Computed values

Calculations on ZrV5O3 in P31m with PBEsol+DMFT yield a largest long-lived d-shell local moment in the paramagnetic state of 0.603 Bohr magnetons, a largest instantaneous d-electron local moment of 1.973 Bohr magnetons and a mass enhancement factor of 1.661.
Calculations on Ca2Li3 in P-3m1 with HSE06 yield a frequency of the lowest Γ-point optical mode (negative values denote imaginary frequencies) of 89.51 cm⁻¹.
With PBEsol, we obtain for CoFeZr4 in I422 a V/N of 17.9 A^3/atom.
Calculations on PtMgPb3Te5 in R3m with r2SCAN+SOC yield a V/N of 29.9 A^3/atom.